Q: What does r2SCAN+SOC give for the point defect In_Mg in Mg2Ga5 in No. 139 (1 in 12)?
A: The DOS within ~0.4 eV of E_F is 0.235 states/eV per atom.

Q: What does optB88-vdW give for Zr2TiGa2 in No. 12?
A: The DOS within ~0.4 eV of E_F is 0.945 states/eV per atom.